Q: What does HSE06 give for ZnGe₂I₆ (space group Cm, No. 8)?
A: The theoretical least direct gap is 2.78 eV and the theoretical band gap with spin-orbit coupling is 2.56 eV.

Task: estimate the r2SCAN result for the (001) surface of NbNiSi (space group Pnma) (no spin).
Answer: work function 4.12 eV